Computed values

## MnO (Fm-3m), temperature: 300
PET-OMat, anharmonic (SCPH), on a structure that the potential relaxed and DFT didn't results
static frequency of the softest supercell mode at 300 K from SCPH with an MLIP: 74 cm⁻¹
SCPH static frequency of the lowest cell-doubling phonon at 300 K with an MLIP: 136 cm⁻¹
static-limit frequency of the softest q = 0 optical phonon (if polar) at 300 K from SCPH with a machine-learned force field: 248 cm⁻¹
degree of anharmonicity at 300 K with zero-point vibrations included (SCPH, ML potential): 0.26
vibrational free energy F_vib at T = 300 K (SCPH, ML potential): 17.1 meV atom⁻¹
onset temperature of phonon stability (SCPH, ML potential): 0.0 K

## K2MgTiSi2 (P-4m2), temperature: 300
PET-MAD, anharmonic (SCPH), on a structure that the potential relaxed and DFT didn't results
static frequency of the softest supercell mode at 300 K from SCPH with an MLIP: 40 cm⁻¹
SCPH static frequency of the lowest cell-doubling phonon at 300 K with an MLIP: 40 cm⁻¹
static-limit frequency of the softest q = 0 optical phonon (if polar) at 300 K from SCPH with a machine-learned force field: 106 cm⁻¹
degree of anharmonicity at 300 K with zero-point vibrations included (SCPH, ML potential): 0.20
vibrational free energy F_vib at T = 300 K (SCPH, ML potential): -11.2 meV atom⁻¹
onset temperature of phonon stability (SCPH, ML potential): 0.0 K

## Sr5As4 (Cmce), temperature: 300
PET-OMAD, anharmonic (SCPH), on a structure that the potential relaxed and DFT didn't results
static frequency of the softest supercell mode at 300 K from SCPH with an MLIP: 8 cm⁻¹
SCPH static frequency of the lowest cell-doubling phonon at 300 K with an MLIP: 8 cm⁻¹
static-limit frequency of the softest q = 0 optical phonon (if polar) at 300 K from SCPH with a machine-learned force field: 44 cm⁻¹
degree of anharmonicity at 300 K with zero-point vibrations included (SCPH, ML potential): 0.24
vibrational free energy F_vib at T = 300 K (SCPH, ML potential): -50.8 meV atom⁻¹
onset temperature of phonon stability (SCPH, ML potential): 0.0 K